Calculations on [Zr(C<sub>6</sub>H<sub>5</sub>O<sub>7</sub>)(OH)(H<sub>2</sub>O)<sub>4</sub>] in aqueous solution (square antiprismatic, singlet, ligand bound by 1 alcohol O and 2 carboxyl O, protonated at carboxyl O; ligand, in any protonation state: citrate) with ωB97M-V/SMD//B3LYP-D4 with no outer waters yield an intrinsic atomic orbital charge on Zr of 1.71 e, an intrinsic atomic orbital charge on the citrate ligand of -1.88 e, a mean intrinsic atomic orbital charge per water ligand of 0.16 e, an intrinsic atomic orbital charge on the hydroxide ligand of -0.49 e and an intrinsic atomic orbital charge on the most positive H of 0.437 e.
With ωB97M-V/SMD//B3LYP-D4 with no outer waters, we obtain for aqueous [Zr(C2H4NO2)(OH)3(H2O)] (distorted octahedral, singlet, ligand bound by 1 O on N and 1 carbonyl O, protonated at amide N; ligand, in any protonation state: acetohydroxamate) an intrinsic atomic orbital charge on Zr of 1.70 e, an intrinsic atomic orbital charge on the acetohydroxamate ligand of -0.41 e, a mean intrinsic atomic orbital charge per hydroxide ligand of -0.48 e, an intrinsic atomic orbital charge on the water ligand of 0.15 e and an intrinsic atomic orbital charge on the most positive H of 0.432 e.
Calculations on the [Zr(NH<sub>2</sub>O)(OH)(H<sub>2</sub>O)<sub>5</sub>]2+ cation in aqueous media (distorted dodecahedral, singlet, ligand bound by 1 O on N and 1 amine N; ligand, in any protonation state: hydroxylamine) with ωB97M-V/SMD//B3LYP-D4 with no outer waters yield an intrinsic atomic orbital charge on Zr of 1.71 e, an intrinsic atomic orbital charge on the NH2O ligand of -0.25 e, a mean intrinsic atomic orbital charge per water ligand of 0.20 e, an intrinsic atomic orbital charge on the hydroxide ligand of -0.44 e and an intrinsic atomic orbital charge on the most positive H of 0.446 e.
With ωB97M-V/SMD//B3LYP-D4 with no outer waters, we obtain for aqueous [ZrF(OH)(H2O)6]²⁺ (dodecahedral, singlet) an intrinsic atomic orbital charge on Zr of 1.81 e, an intrinsic atomic orbital charge on the F ligand of -0.56 e, a mean intrinsic atomic orbital charge per water ligand of 0.19 e, an intrinsic atomic orbital charge on the hydroxide ligand of -0.42 e and an intrinsic atomic orbital charge on the most positive H of 0.444 e.
With ωB97M-V/SMD//B3LYP-D4 with no outer waters, we obtain for [ZrCl<sub>3</sub>(OH)(H<sub>2</sub>O)<sub>2</sub>] in aqueous solution (distorted octahedral, S = 0) an intrinsic atomic orbital charge on Zr of 1.39 e, a mean intrinsic atomic orbital charge per Cl ligand of -0.49 e, a mean intrinsic atomic orbital charge per water ligand of 0.18 e, an intrinsic atomic orbital charge on the hydroxide ligand of -0.29 e and an intrinsic atomic orbital charge on the most positive H of 0.444 e.
Calculations on aqueous [Zr(O2)(OH)3(H2O)]⁻ (roughly trigonal prismatic, singlet, ligand bound by 2 O; ligand, in any protonation state: peroxide) with ωB97M-V/SMD//B3LYP-D4 with no outer waters yield an intrinsic atomic orbital charge on Zr of 1.69 e, an intrinsic atomic orbital charge on the O2 ligand of -1.17 e, a mean intrinsic atomic orbital charge per hydroxide ligand of -0.55 e, an intrinsic atomic orbital charge on the water ligand of 0.14 e and an intrinsic atomic orbital charge on the most positive H of 0.429 e.
Calculations on the [Zr(C<sub>2</sub>H<sub>6</sub>O<sub>7</sub>P<sub>2</sub>)(H<sub>2</sub>O)<sub>6</sub>]2+ cation in aqueous media (square antiprismatic, singlet, ligand bound by 2 phosphoryl O, protonated at alcohol O and phosphoryl O ×2; ligand, in any protonation state: 1-hydroxyethane-1,1-diphosphonate) with ωB97M-V/SMD//B3LYP-D4 with no outer waters yield an intrinsic atomic orbital charge on Zr of 1.83 e, an intrinsic atomic orbital charge on the 1-hydroxyethane-1,1-diphosphonate ligand of -1.04 e, a mean intrinsic atomic orbital charge per water ligand of 0.20 e and an intrinsic atomic orbital charge on the most positive H of 0.449 e.
Calculations on aqueous [Zr(H3SiO4)2(OH)2(H2O)3] (pentagonal bipyramidal, singlet, ligand bound by 2 O, protonated at O ×6; ligand, in any protonation state: silicate) with ωB97M-V/SMD//B3LYP-D4 with no outer waters yield an intrinsic atomic orbital charge on Zr of 1.71 e, a mean intrinsic atomic orbital charge per H3SiO4 ligand of -0.61 e, a mean intrinsic atomic orbital charge per hydroxide ligand of -0.46 e, a mean intrinsic atomic orbital charge per water ligand of 0.14 e and an intrinsic atomic orbital charge on the most positive H of 0.433 e.
With ωB97M-V/SMD//B3LYP-D4 with no outer waters, we obtain for aqueous [Zr(CH4N2O)(OH)4(H2O)] (distorted octahedral, singlet, ligand bound by 1 carbonyl O; ligand, in any protonation state: urea) an intrinsic atomic orbital charge on Zr of 1.68 e, an intrinsic atomic orbital charge on the urea ligand of 0.17 e, a mean intrinsic atomic orbital charge per hydroxide ligand of -0.50 e, an intrinsic atomic orbital charge on the water ligand of 0.16 e and an intrinsic atomic orbital charge on the most positive H of 0.433 e.